CuAl4 in I4/m by GGA-PBEsol → density of states within about 0.2 eV of the Fermi level 0.356 states/eV per atom, Drude plasma energy (mean over directions) 9.804 eV, Drude plasma energy (in the basal plane) 9.416 eV, Drude plasma energy (along c) 10.54 eV, resistivity times mean free path, ρλ (mean over directions) 6.837 10⁻¹⁶ Ω m², resistivity times mean free path, ρλ (in the basal plane) 7.410 10⁻¹⁶ Ω m²
GaPt2Sc in Fm-3m by r²SCAN → density of states within about 0.2 eV of the Fermi level 0.415 states/eV per atom, mean Fermi velocity 7.568 10⁵ m/s
rhombohedral antimony in R-3m, +2% (0001) biaxial strain, out-of-plane dimension fixed by GGA-PBE (remark: doubtful) → density of states within about 0.2 eV of the Fermi level 0.053 states/eV per atom
Al6Ru in R-3 by LDA → density of states within about 0.2 eV of the Fermi level 0.265 states/eV per atom